Simulation summary

Calculations on In$_{3}$AlSn$_{4}$ (Cmmm) with DFT (r2SCAN) (remark: doubtful: the k-mesh, or the interpolation on it, may be too coarse) yield a density of states within about 0.2 eV of the Fermi energy of 0.482 states/eV per atom.
With hybrid DFT (HSE06), we obtain for Cs$_{2}$HfO$_{3}$ (Cmcm) (remark: doubtful: it includes the strain energy of another functional's geometry) an enthalpy of formation of -2.58 eV/atom.